Computed values

## Sc2O3 (scandium oxide) in C2/m
GGA-PBE results
average distance from the Sc site to the atoms in its nearest-neighbour shell: 2.089 Å